DFT results

α-cristobalite SiO₂(101) surface with 4.9 single silanol groups per nm², C atom (in C4H13N2OV; bonded to 3 H and N; one of 4 alike) of the adsorbed product of the step O-V(NMe2)3* + H2O → O-V(NMe2)2(OH)* + HNMe2 (earlier: V(NMe2)4 binds at O-H and loses NMe2 as HNMe2), at a coverage of 0.61/nm² by r2SCAN ΔSCF on r2SCAN+rVV10 geometries (remark: not checked against measurements; the product may have lower forms) => core-level C 1s binding-energy shift (relative to C bonded to 4 H in gaseous CH4) 0.41 eV, initial-state part of the C 1s shift (relative to C bonded to 4 H in gaseous CH4) 1.94 eV, final-state (screening) part of the C 1s shift (relative to C bonded to 4 H in gaseous CH4) -1.53 eV
uncovered (0001) face of ruthenium, C atom (bonded to 3 H and Hf, and to 3 Ru of the surface) of intact adsorbed HfCp2Me2, at a coverage of 0.99/nm² by PBEsol ΔSCF on r2SCAN+rVV10 geometries (remark: not checked against measurements; partly dissociated, with a bond stretched by over 18%) => core-level C 1s binding-energy shift (relative to C bonded to 3 H and Hf in gaseous HfCp2Me2, after adding the adsorbate-free surface's work function) 1.59 eV
hydroxylated alpha-phase Al₂O₃ (0001) with 15.3 × 10¹⁴ bridging OH groups per cm², C atom (in C4FeO4; bonded to O and Fe; C-O 1.15 Å, C-Fe 1.75 Å; one of 2 alike) of the adsorbed product of the step Fe(CO)5 → Fe(CO)4* + CO, at a coverage of 0.73/nm² by r2SCAN ΔSCF on r2SCAN+rVV10 geometries (remark: not checked against measurements; the product may have lower forms; less sure, as electrons probably drifted into a level that the hole pulls down) => core-level C 1s binding-energy shift (relative to C bonded to O and Fe in gaseous Fe(CO)5, a mean over 5 such atoms) -2.67 eV, final-state (screening) part of the C 1s shift (relative to C bonded to O and Fe in gaseous Fe(CO)5, a mean over 5 such atoms) -1.00 eV
(2×1)-reconstructed Si(100) surface with one Si–OH and one Si–H per dimer, all Si–OH on the same side of the row, C atom (in C6H19AlN3; bonded to 3 H and N; C-N 1.45 Å; one of 4 alike) of reacted Al(NMe2)3 (turned into C6H19AlN3 (with H from the slab, on O)), at a coverage of 0.85/nm² by PBEsol ΔSCF on r2SCAN+rVV10 geometries (remark: not checked against measurements; the surface is metastable, as it has a lower form; other products may be lower) => core-level C 1s binding-energy shift (relative to C bonded to 3 H and N in gaseous Al(NMe2)3) -0.84 eV